Calculated properties

gaseous Ni(iPr-dad)2, iPr-dad: 1,4-diisopropyl-1,4-diazabutadiene by PBE0-D3(BJ) → energy of the broken-symmetry triplet relative to the broken-symmetry singlet 22.8 kJ/mol